Simulation summary

Crystal; Method; Remark; Result
Fm-3m TiC(100) on C2/m As2Te3(001); r2SCAN+rVV10; this method failed a lab check: work of separation; work of separation W_sep 0.56 J m-2
P63/m Si3N4(10-10) on P-3m1 SrMg2Sb2(10-11); r2SCAN+rVV10; -; "work of separation W_sep 1.81 J m-2; shortest interatomic distance across the interface 2.02 Å; interface dipole 1.29 eV"
Ta(110) on Al-ended Ti2AlN(0001) (211 MAX structure); r2SCAN+rVV10; -; "work of separation W_sep 4.07 J m-2; W_adh (upper limit 2 × metal surface energy) 4.07 J m-2; wetting angle θ 65 degrees; separation between the metal and substrate slabs 2.24 Å"
Cmcm Sr3Sn2O7(100) on I4mm BaSrTi2O6(110) [perovskite (100)]; r2SCAN+rVV10; -; "work of separation W_sep 3.00 J m-2; shortest interatomic distance across the interface 1.94 Å; interface dipole -2.70 eV"